a-In-Ga-O (cation ratio In:Ga = 1:5), Ga atom (with a share of the trapped electrons; neighbours O at 1.95, 1.96, 1.97 and 2.01 Å; nearest metal Ga at 2.50 Å; 1.85 Å from the defect) at an O vacancy (charge 0; the missing O was bonded to 4 Ga; nearest metals Ga at 1.9 Å, Ga at 1.9 Å, Ga at 2.4 Å, Ga at 2.8 Å and Ga at 3.1 Å) | LAK on r2SCAN geometries (remark: such values missed their lab check; a learned potential made the glass; includes a lasting rearrangement of the glass) | quadrupole coupling C_Q of ⁷¹Ga 23.5 MHz | field-gradient asymmetry η 0.24